Calculated properties

Calculations on an In atom (with a share of the trapped electrons; neighbours O at 2.12, 2.17 and 2.63 Å; nearest metal Zn at 2.73 Å; 2.98 Å from the defect) at interstitial H (charge -1; as a hydroxyl; nearest metals In at 2.5 Å, Zn at 2.5 Å, In at 2.8 Å, Ga at 2.9 Å and In at 3.0 Å) in amorphous InGaZnO4 of low density (4.75 g/cm³) with LAK on r2SCAN geometries (remark: such values missed their lab check, which had only other elements; a learned potential made the glass; metals trap two of the electrons, and in HSE06 such forms are almost never as stable as charge +1) yield a C_Q(¹¹⁵In) of 421 MHz and an asymmetry parameter of the nuclear quadrupole interaction of 0.79.